Simulation summary

Within DFT (PBE), GaAlIn2Sc2N6 [Pm] is found to have a ρ_calc of 6.151 g/cm^3, a ⟨d_NN⟩ of 2.179 Å, an a-axis lattice constant of 5.537 Å, a cell parameter along the b axis of 3.178 Å, a lattice parameter c of 7.675 Å and a cell angle beta (conventional cell) of 90.19 °.